* amorphous gallium-zinc oxide (1:1 Ga:Zn), Ga atom (bonded to 4 O; 3.98 Å from the defect) at an O vacancy holding two H (charge +2; as one H on metal and a hydroxyl; the missing O was bonded to 2 Ga and 1 Zn; nearest metals Ga at 1.7 Å, Ga at 1.9 Å, Zn at 2.3 Å, Zn at 2.7 Å and Ga at 3.4 Å): HSE06 on r2SCAN geometries (remark: such values missed their lab check; a learned potential made the glass) ⁷¹Ga quadrupolar coupling constant C_Q -10.0 MHz
* amorphous gallium-zinc oxide (5:1 Ga:Zn), Ga atom (neighbours O at 1.86, 1.87 and 1.93 Å; H at 1.53 Å; nearest metal Ga at 2.81 Å; 1.53 Å from the defect) at interstitial H (charge -1; as H on metal; nearest metals Ga at 1.5 Å, Zn at 2.2 Å, Ga at 2.7 Å, Ga at 3.0 Å and Ga at 3.3 Å): r²SCAN (remark: such values missed their lab check; a learned potential made the glass; usually not the lowest form at this charge; includes a lasting rearrangement of the glass) ⁷¹Ga quadrupolar coupling constant C_Q -32.2 MHz, quadrupole asymmetry parameter η 0.71
* amorphous In-Ga-Zn oxide (In:Ga:Zn = 1:4:1), Ga atom (bonded to 4 O; 3.50 Å from the defect) at interstitial H (charge -1; as H on metal; nearest metals Ga at 1.6 Å, Ga at 2.1 Å, In at 3.1 Å, Ga at 3.3 Å and Ga at 3.4 Å): LAK on r2SCAN geometries (remark: such values missed their lab check; a learned potential made the glass; usually not the lowest form at this charge; includes a lasting rearrangement of the glass) ⁷¹Ga quadrupolar coupling constant C_Q 19.3 MHz
* amorphous gallium-zinc oxide (2:1 Ga:Zn), Ga atom (bonded to 4 O at 1.82 to 1.91 Å), defect-free, quenched sample 3: r2SCAN with semicore states (remark: such values missed their lab check; a learned potential made the glass) ⁷¹Ga quadrupolar coupling constant C_Q 26.0 MHz
* amorphous In-Ga oxide (In:Ga = 1:5), Ga atom (bonded to 5 O at 1.88 to 2.00 Å) (the lower in coupling of 2 such), defect-free, quenched sample 5: r2SCAN with semicore states (remark: such values missed their lab check; a learned potential made the glass) ⁷¹Ga quadrupolar coupling constant C_Q 10.8 MHz
* amorphous indium-gallium oxide (1:2 In:Ga), Ga atom (with a share of the trapped electrons; neighbours O at 1.92, 1.94 and 1.95 Å; nearest metal Ga at 2.68 Å; 1.64 Å from the defect) at an O vacancy (charge 0; the missing O was bonded to 3 Ga; nearest metals Ga at 1.5 Å, Ga at 1.6 Å, Ga at 2.6 Å, In at 3.1 Å and Ga at 3.4 Å): r²SCAN (remark: such values missed their lab check; a learned potential made the glass) ⁷¹Ga quadrupolar coupling constant C_Q -22.6 MHz, quadrupole asymmetry parameter η 0.77
* amorphous Ga₂O₃ (a-Ga₂O₃), Ga atom (bonded to 4 O; 3.11 Å from the defect) at an O vacancy (charge +2; the missing O was bonded to 4 Ga; nearest metals Ga at 2.1 Å, Ga at 2.1 Å, Ga at 2.3 Å, Ga at 2.4 Å and Ga at 3.1 Å): HSE06 on r2SCAN geometries (remark: such values missed their lab check; a learned potential made the glass) ⁷¹Ga quadrupolar coupling constant C_Q 23.0 MHz